Computed values

When GaTe (C2/m) is measured, the ionisation energy is 4.95 eV. PBE+D3(BJ) predicts that a 2D slab of h-gallium(II) telluride (1 layer) has an ionization potential of 5.33 eV.